According to r2SCAN, the neutral Ge vacancy in AgAlGeSe4 [I-4, No. 82] (35-atom host supercell) has an average nearest-neighbor outward relaxation at the defect site of -0.441 angstrom and a maximum atomic displacement in the host lattice of 0.727 angstrom.

At the r2SCAN+D3(BJ)-ATM level, Bi3Cl2Sb9Se10Te6 [P1, No. 1] (dopants on nearby sites) (remark: doubtful: the reference from which the result counts may be unsound) shows a pair interaction energy E_int (negative values indicate attraction) of -0.157 eV.

At the HSE06 level, neutral Sb on the S site (site 3 of 4) in a sheet of S4Sb6Se2Te3 (30-atom host supercell) (remark: doubtful) shows a workfunction of 5.15 eV.

According to r2SCAN+SOC, the (100) surface of Ti3SnC [P4/mbm] (5.9 Å film) has a workfunction of 2.79 eV.

At the WC level, a (110) surface slab of MnTa (approximately 13 Å thick) shows a workfunction of 4.73 eV.

At the AM05 level, a 2D sheet of Cl3Cr shows an ionisation energy of 6.27 eV.

According to optPBE-vdW, an Au(0001) slab [R-3m, No. 166] (d_slab = 21.4 Å) has a surface energy of 0.88 J m-2. Experiment gives Au (Fm-3m) a mean surface energy of 1.35 J/m².

According to HSE06, the neutral O vacancy (next to 1 Cu and 2 Si) in CuGaO6Si2 [R3, No. 146] (40-atom host supercell) has a theoretical largest spacing between adjacent energy levels near the Fermi level of 2.673 eV and a theoretical gap between the highest occupied and lowest unoccupied levels of 2.673 eV.

At the HISS level, a Cu3Ti(10-10) slab [P63/mmc, No. 194] (d_slab = 9.2 Å) shows a workfunction of 4.03 eV.

At the MS-B86bl level, a Ca3Mg4Y2(11-20) slab [P-3m1, No. 164] (d_slab = 11.0 Å) shows a workfunction of 3.16 eV.

At the LDA level, Ta3NbRu2 [Amm2] shows a cell volume per atom of 15.9 Å3/atom.

At the r2SCAN level, an AuCa2Pt(010) slab [P21/m, No. 11] (d_slab = 8.8 Å) shows a workfunction of 2.99 eV.

According to SOGGA, a CuTa5W4(110) slab [P4/mmm, No. 123] (d_slab = 4.5 Å) (remark: doubtful: it includes the strain energy of another functional's geometry) has a surface energy of 3.07 J m-2.

At the HSE06 level, a neutral P-on-Ge antisite in a sheet of GeP (48-atom cell, P-rich) (remark: doubtful: it includes the strain energy of another functional's geometry) shows a defect formation energy of 1.36 eV.

According to HISS, an Ag2CaSe4Si(100) slab [I222, No. 23] (d_slab = 3.5 Å) has a theoretical energy band gap of 3.30 eV.

According to DD-r2SCANH, ordered Ga0.5Al0.5Te0.125Se0.875 [P3m1, No. 156] has a theoretical largest spacing between adjacent energy levels near the Fermi level of 1.811 eV and a theoretical gap between the highest occupied and lowest unoccupied levels of 1.811 eV.

At the r2SCAN level, a CuRbTe3(001) slab [C2/c, No. 15] (d_slab = 3.8 Å) shows a mean nearest-neighbour distance of 2.700 angstrom, a film thickness (nucleus to nucleus) of 2.651 angstrom and a minimum atomic pair distance r_min of 2.486 angstrom.

At the PBEsol+SOC level, a CoCu2Pt(100) slab [I4/mmm, No. 139] (d_slab = 3.6 Å) shows an average DOS within approximately ±0.2 eV of the Fermi level of 1.417 states/eV per atom, a maximum site-projected spin moment of 1.986 μ_B and a maximum absolute m_orb over all atomic sites of 0.126 μ_B.

At the r2SCAN level, P8Sc3Y5 [R-3m, No. 166] shows a cell volume per atom of 21.4 Å3/atom.

At the r2SCAN level, the neutral La vacancy (next to 6 La and 8 Mg) in La3Mg4Sc [P4/mmm, No. 123] (pure-element reservoirs, 32-atom supercell) shows a defect formation energy of 1.75 eV.

According to MS-PBEl, the neutral Pt vacancy (next to 6 Se) in ordered SnPtS1.5Se2.5 [P3m1, No. 156] (48-atom host supercell) has a theoretical largest spacing between adjacent energy levels near the Fermi level of 0.658 eV and a theoretical gap between the highest occupied and lowest unoccupied levels of 0.000 eV.

According to PBEsol, the neutral Ti vacancy (site 2 of 2) in PtSe6Ti3 [R-3, No. 148] (30-atom host supercell) has an average DOS within approximately ±0.4 eV of the Fermi level of 0.514 states/eV per atom.

According to HSE06, the neutral Br vacancy in BrCoTe [Pmmn, No. 59] (24-atom host supercell) (remark: doubtful) has a total spin moment m_s of the cell of 2.375 μ_B.

According to HSE06, a perovskite CaO3Pb(100) slab (d_slab = 8.9 Å) has a theoretical energy band gap of 1.82 eV.